{"formula": "cubic NiO2", "sg": "Fd-3m", "xc": "r2SCAN+U", "volumetric mass density [g cm⁻³]": 5.02, "formation energy with respect to competing phases [meV per atom]": 150}
{"formula": "orthorhombic Nb29CuN50", "sg": "Amm2", "case": "anion: N", "xc": "DFT (r2SCAN)", "hydrolysis reaction energy ΔE for NH3 generation [eV per H₂O]": -1.10}
{"formula": "Cs4Mg3GeI12", "sg": "R-3m", "xc": "r2SCAN+rVV10", "ΔH_f [eV/atom]": -1.3}
{"formula": "CuCdAlTe3", "sg": "Cm", "xc": "DD-r2SCANH with spin-orbit coupling", "DD-r2SCANH minimum direct gap minus fundamental gap [eV]": 0.00}
{"formula": "trigonal SiB144O23", "sg": "P3m1", "case": "no spin", "xc": "DFT (r2SCAN)", "ΔH_f [eV/atom]": -0.7}
{"formula": "tetragonal GaIn2CsSb2Te2", "sg": "I-4m2", "case": "V_{In}^{×} center, In-rich", "xc": "r2SCAN+rVV10", "defect formation enthalpy ΔH_f [eV]": 2.6}
{"formula": "Y5Zr3N8", "sg": "R-3m", "xc": "DFT (r2SCAN)", "magnetic moment [μB per atom]": 0.0}
{"formula": "cubic FeVSb", "sg": "F-43m", "xc": "r2SCAN+rVV10", "volumetric mass density [g cm⁻³]": 7.73, "formation energy with respect to competing phases [meV per atom]": 64, "cohesive energy (E_coh) [eV/atom]": 4.35, "electronic density of states at the Fermi level N(E_F) [per eV per atom]": 0.12}
{"formula": "monoclinic V2Mg2O7", "sg": "C2/m", "xc": "r2SCAN+U", "modulus of rigidity (G) [GPa]": 46, "tensile modulus [GPa]": 121}
{"formula": "tetragonal Co2GeO6", "sg": "P42/mnm", "xc": "DFT (r2SCAN)", "volumetric mass density [g cm⁻³]": 5.99, "cohesive energy (E_coh) [eV/atom]": 4.68, "electronic density of states at the Fermi level N(E_F) [per eV per atom]": 0.176}
{"formula": "La3Ta3N8", "sg": "Pc", "xc": "DFT (r2SCAN)", "ΔH_f [eV/atom]": -1.6}
{"formula": "tetragonal NiLu", "sg": "I41/amd", "xc": "DFT (r2SCAN)", "mean atomic volume [Å³/atom]": 19}
{"formula": "monoclinic Ir16Y7AsO48", "sg": "Cm", "xc": "DFT (r2SCAN)", "volumetric mass density [g cm⁻³]": 8.48, "formation energy with respect to competing phases [meV per atom]": 126, "cohesive energy (E_coh) [eV/atom]": 5.46}
{"formula": "tetragonal Sn8BePd40Sc7(112)", "sg": "I4/mmm", "xc": "DFT (r2SCAN)", "E_surf [J/m2]": 1.6}
{"formula": "monoclinic Al4BeMgSi2N8", "sg": "Pm", "xc": "DFT (r2SCAN)", "bulk modulus K [GPa]": 206}
{"formula": "trigonal Ga3YTe6", "sg": "P-31c", "xc": "r2SCAN+rVV10", "bulk modulus K [GPa]": 13}
{"formula": "orthorhombic VZr2CrN4", "sg": "Imma", "xc": "DFT (r2SCAN)", "mean atomic volume [Å³/atom]": 11}
{"formula": "triclinic CdCu5Ba6Li5Ge4Si2S24", "sg": "P1", "xc": "DFT (r2SCAN)", "magnetic moment [μB per atom]": 0.0}
{"formula": "tetragonal Pt9Sc10", "sg": "I4/m", "xc": "DFT (r2SCAN)", "ΔH_f [eV/atom]": -1.3}
{"formula": "rhombohedral Hf3ScCsN5", "sg": "R3m", "xc": "r2SCAN+rVV10", "mean atomic volume [Å³/atom]": 14}
{"formula": "trigonal Zr25Te48", "sg": "P-31m", "xc": "DFT (r2SCAN)", "mean atomic volume [Å³/atom]": 32}
{"formula": "orthorhombic Sn11SiO24", "sg": "Cmmm", "xc": "hybrid DFT (HSE06)", "calculated band gap [eV]": 2.9}
{"formula": "hexagonal Ta2BaO6", "sg": "P63/mcm", "xc": "DFT (r2SCAN)", "volumetric mass density [g cm⁻³]": 7.03, "formation energy with respect to competing phases [meV per atom]": 15, "experiment": "Ta2BaO6 (hexagonal, P6/mmm): density = 7.65 g/cm³ (experimental density)"}
{"formula": "rhombohedral Al7Ta4U2", "sg": "R-3m", "xc": "DFT (r2SCAN)", "mean atomic volume [Å³/atom]": 18}
{"formula": "hexagonal GaTi4As", "sg": "P-6m2", "xc": "DFT (r2SCAN)", "volumetric mass density [g cm⁻³]": 5.95, "formation energy with respect to competing phases [meV per atom]": 84, "cohesive energy (E_coh) [eV/atom]": 4.69, "electronic density of states at the Fermi level N(E_F) [per eV per atom]": 0.11}
{"formula": "Ti3Ag2N2", "sg": "R-3m", "xc": "DFT (r2SCAN)", "ΔH_f [eV/atom]": -1.1}
{"formula": "rhombohedral CaGeO3", "sg": "R-3", "xc": "DFT (r2SCAN)", "magnetic moment [μB per atom]": 0.0}
{"formula": "Na3IrHg2Sn3", "sg": "P-62m", "case": "(10-10) surface", "xc": "DFT (r2SCAN)", "E_surf [J/m2]": 0.5}
{"formula": "orthorhombic AgHf2N", "sg": "Cmcm", "xc": "DFT (r2SCAN)", "magnetic moment [μB per atom]": 0.0}
{"formula": "orthorhombic TiSiO4", "sg": "Cmmm", "xc": "r2SCAN+rVV10", "calculated band gap [eV]": 1.5}
{"formula": "hexagonal Al17ReZr36C18", "sg": "P-6m2", "xc": "DFT (r2SCAN)", "ΔH_f [eV/atom]": -0.7}
{"formula": "trigonal GeSO7Se", "sg": "P-3", "xc": "r2SCAN+rVV10", "volumetric mass density [g cm⁻³]": 4.00, "formation energy with respect to competing phases [meV per atom]": 51, "cohesive energy (E_coh) [eV/atom]": 4.25}